First-principles data

Crystal  Symmetry  Case  Theory  Remark  Result
Ge1 Ni4 Si1 Sr2  P-3m1, No. 164  (10-10)-oriented surface, 3.5 Å film  GAM  -  workfunction 3.65 eV
Al2 Nb2 Ta1 W3  C2, No. 5  -  SCAN  -  average DOS within approximately ±0.4 eV of the Fermi level 0.896 states/eV per atom
Ir2 Pb1 Sn1  Amm2, No. 38  -  RPA@r2SCAN  -  energy relative to the composition-weighted average of IrSn and IrPb in their P63/mmc forms 10.37 meV per atom
YCo2Zn  R3m  neutral Zn-on-Co antisite (site 1 of 2), 32-atom cell, from the pure elements  DFT-r2SCAN  -  formation energy 0.27 eV
Hf6PtIn2  P-62m  neutral In-on-Hf antisite (14-fold site), 27-atom cell  DFT-r2SCAN  -  maximum host-atom displacement 0.073 Å
Ti2Ag  I4/mmm  -  HSEsol  -  average DOS within approximately ±0.4 eV of the Fermi level 0.473 states/eV per atom
Ge1 Pt1 S2 Se1  C2/m, No. 12  neutral S-on-Ge antisite (SGe), 30-atom cell, from the pure elements  PET-OMat-S (machine-learned potential)  doubtful: it includes the strain energy of another functional's geometry  formation energy 2.73 eV
Cu1 P2 Zr1  P4/nmm, No. 129  (100)-oriented surface, 3.6 Å film  MS-B86bl  doubtful  average DOS within approximately ±0.2 eV of the Fermi level 0.507 states/eV per atom